Calculated properties

DFT (PBEsol) predicts that SnCdSb₂ (P3m1) has an E_f of 0.06 eV per atom.
DFT (PBEsol) gives the (110) surface plane of NiMo (P4/mmm) (11.1 Å film) a mean nearest-neighbor separation of 2.525 Å, a z_max − z_min of the slab's atomic positions of 9.136 Å and a shortest nearest-neighbor distance of 2.470 Å.